| compound | case | functional | remark | Ga 2p chemical shift in binding energy, referenced to the average of all Ga sites in the defect-free film [eV] |
|---|---|---|---|---|
| a-InGaZnO4 | Ga atom (neighbours O at 1.85, 1.86 and 1.97 Å; H at 1.55 Å; nearest metal Ga at 2.99 Å; 1.55 Å from the defect) at interstitial H (charge -1; as H on metal; nearest metals Ga at 1.6 Å, Zn at 2.9 Å, Ga at 3.2 Å, In at 3.2 Å and Ga at 3.3 Å) | r2SCAN ΔSCF | not checked against measurements; a learned potential made the glass; usually not the lowest form at this charge; without the cell's charged background, about 0.2 eV higher per unit of positive charge | -0.19 |